First-principles data

Calculations on a neutral Ti vacancy in HfTiSe4 (P-3m1) (24-atom cell) with r2SCAN+D3(BJ) yield a mean outward shift of the defect site's first shell of neighbours of 0.023 Å and a largest shift of a host atom of 0.100 Å.
Calculations on the point defect Y_{Ba} in fluorite-type barium dichloride (1 in 8) with DFT (r2SCAN) yield a lattice constant a of 7.249 Å, a mean distance from the doped site to its 8 nearest neighbours of 2.983 Å and a change in volume per atom of -3.393 %.
Calculations on a neutral Mn-on-Ti antisite in Mn2ZrTiO6 (R3) (40-atom cell) with DFT-PBEsol yield a mean outward shift of the defect site's first shell of neighbours of -0.022 Å and a largest shift of a host atom of 0.078 Å.
Calculations on the (0001) surface of ilmenite-type magnesium metagermanate (R-3) (9.3 Å film) with DFT-PBE yield a mean distance to the nearest neighbour of 1.915 Å, a distance between the film's outermost nuclei of 7.437 Å and a shortest distance between two atoms of 1.863 Å.
Calculations on a neutral Al-on-Y antisite (site 1 of 2) in Y2ScAlN4 (P2/m) (32-atom cell) with DFT-PBE yield a calculated widest gap near the Fermi level of 0.589 eV and a calculated gap between filled and empty levels of 0.589 eV.
With DFT (r2SCAN), we obtain for a nanosheet of GeS2 (germanium disulphide) (P4_2/nmc) (1 layer) an ionization energy of 5.88 eV.
Calculations on the (11-20) surface of Cd3S2Se (P3m1) (4.3 Å film) with DFT-PBE yield a calculated smallest direct gap of 2.016 eV.
With MACE-MPA-0 (machine-learned potential), we obtain for Ge3Sn3N8 (Pm) a bulk modulus of 146 GPa.
With hybrid DFT (HSE06), we obtain for Cu substituting for Mn in rhodochrosite (MnCO3) (R-3c) (1 in 8) a calculated widest gap near the Fermi level of 3.258 eV, a calculated gap between filled and empty levels of 1.526 eV, a net spin moment of the cell of 4 μB and a largest spin moment on one atom of 4.608 μB.
With PBE+D3, we obtain for the point defect Vac_{Cd}^{×} (site 1 of 4) in Cd2HgS3 (P3m1) (36-atom cell) a calculated widest gap near the Fermi level of 0.523 eV and a calculated gap between filled and empty levels of 0.000 eV.
With MACE-MPA-0 (machine-learned potential), we obtain for W2GeSi3 (Imma) (remark: without LO-TO splitting) a top optical phonon of 396 cm-1.
Calculations on the (11-20) surface of Ba2PtAuAs2 (P-6m2) (8.8 Å film) with DFT-PBEsol yield a density of states within about 0.2 eV of the Fermi level of 0.589 states/eV per atom.